DD-PBE0 predicts that interstitial H in amorphous In-Zn oxide (In:Zn = 5:1) (174-atom sample no. 1) (remark: a learned potential made the glass; the activation energy is too high, to judge by measurements) has a long-range diffusion barrier relative to the most stable site, q = +1 of 1.17 eV.
harmonic transition-state theory on rev-vdW-DF2 predicts that CH₂OH* → CHOH* + H* on C49 TiSi₂(021) (Si-terminated, a < c < b setting) (remark: this method missed its lab check on barriers) has a log10 of the forward rate constant in s⁻¹ at 200 °C of 3.5, a log10 of the forward rate constant in s⁻¹ at 300 °C of 5.1, a log10 of the forward rate constant in s⁻¹ at 400 °C of 6.3 and a log10 of the reverse rate constant in s⁻¹ at 300 °C, per site at unit coverages of 9.5.
r2SCAN gives a Zn atom (bonded to 4 O; 3.94 Å from the defect) at an O vacancy (charge +2; the missing O was bonded to 1 In, 1 Ga and 2 Zn; nearest metals In at 2.2 Å, Ga at 2.4 Å, Zn at 2.4 Å, Zn at 2.5 Å and In at 3.6 Å) in a-InGaZnO₄ cooled at a rate of 270 × 10¹² K/s (remark: such values missed their lab check; a learned potential made the glass) a ⁶⁷Zn quadrupolar coupling constant C_Q of 27.5 MHz and a quadrupolar asymmetry of 0.79.
rev-vdW-DF2 gives CH₂NH adsorbed on the Mo(321) surface (remark: this method missed its lab check on binding energies) a Gibbs free energy change on adsorption (harmonic) at 200 °C and 10 Pa of -1.39 eV, a Gibbs free energy change on adsorption (harmonic) at 300 °C and 10 Pa of -1.12 eV and a Gibbs free energy change on adsorption (harmonic) at 400 °C and 10 Pa of -0.86 eV.
PBEsol + Landauer transport gives the hcp Ru (10-12)[1-210] symmetrical tilt grain boundary containing Co (occupying Ru lattice sites, 5.84 solutes per nm²) (remark: the same calculation in r2SCAN missed its lab check on pure metals' clean boundaries; what a magnetic solute adds depends strongly on the functional; the functionals differ on the solute's moment; may not be converged) a specific resistance of the spin-up channel of 0.943 fΩ m² and a specific resistance, ↓ spin channel only of 0.973 fΩ m².
HSE06 predicts that the point defect Sc(Si) in quartz (SiO₂) in P3₂21, trigonal (charge 0, spin 1/2, about C1 symmetry, nucleus: Si with 4 O at 1.59 to 1.63 Å, 4.18 Å from the atom with the most spin) (remark: HSE06, which gave the structure, may spread the hole too far; the isotropic part lacks core polarization) has an isotropic hyperfine interaction with the ²⁹Si nucleus of 3.77 MHz and an anisotropic ²⁹Si hyperfine constant b (A∥ = a + 2b) of -0.38 MHz.
a collision-limit estimate on CCSD(T)//PBE0-D3(BJ) with Lindemann falloff gives the gas-phase reaction WO2Br → WOBr + O (remark: not checked against measurements) a log10 of the upper limit to the rate constant in s⁻¹ at 300 °C in 100 Pa of N₂ of -47.6.
r²SCAN+rVV10 gives InMe3 adsorbed on Si(100)-(2×1), with one F on each dimer atom (associative (non-dissociative) adsorption at 0.85 nm⁻²) (remark: at best metastable, as a reacted form is lower in r2SCAN+rVV10) an adsorption-induced deformation energy of the surface of 0.14 eV, an energy cost of distorting the adsorbate from its free geometry to its adsorbed geometry of 0.02 eV, an interaction energy of the deformed adsorbate and surface of -0.69 eV and a nonlocal correlation contribution to the adsorption energy (dispersion) of -0.37 eV.